Simulation summary

Formula; Space group; Case; Theory; Result
Ti-Co-Al compound Ti3Co4Al; P4/mmm; Si_Al defect, 1/4 substitution; PBEsol; "density of states within about 0.4 eV of the Fermi level 0.899 states/eV per atom; spin polarisation near the Fermi level 17.40 %; net spin moment of the cell 10.7 μB; largest spin moment on one atom 0.739 μB"
SrCu2O3; Cmmm; Ag substituting for Cu, 1 in 12; HSE06; substitution energy 1.36 eV
(100)-oriented Mg4MnSTe4 surface; I-4; 19.7 Å thick film; r2SCAN; calculated band gap 1.48 eV
Al2SbBi; -; (110) film, about 9 Å thick; HLE17; ionization potential 5.64 eV